DFT results

Q: What does PBEsol give for Fe2Ba3TeO9 (P6_3/mmc, #194) (remark: the magnetic order is undecided)?
A: The net moment is 0.00 μB per atom.

Q: What does r2SCAN give for PbCd2Ti10B16 (Immm, #71)?
A: The net moment is 0.00 μB per atom.

Q: What does r2SCAN give for Yb2Si5N8 (Cc, #9)?
A: The net moment is 0.00 μB per atom.

Task: estimate the r2SCAN result for Nb2CuZn2Al (C2/m).
Answer: net moment 0.00 μB per atom

Task: estimate the r2SCAN+rVV10 result for NaBi2Te4 (R-3m).
Answer: net moment 0.00 μB per atom

Q: What does r2SCAN give for Be3MgSe4 (P-4m2, #115)?
A: The net moment is 0.00 μB per atom.

Task: estimate the r2SCAN result for GaFeRh2 (P2_1, #4).
Answer: net moment 1.07 μB per atom

Task: estimate the r2SCAN result for Sc4Zr5C6N2HF (R3m).
Answer: net moment 0.00 μB per atom